DFT results

Calculations on HgBe3S2Se2 [Pmm2] ((001) in-plane biaxial strain of -0.8%) with evGW0@r²SCAN yield a calculated direct band gap of 2.792 eV.

With MS2, we obtain for LiAlC [F-43m] a calculated direct band gap of 3.676 eV.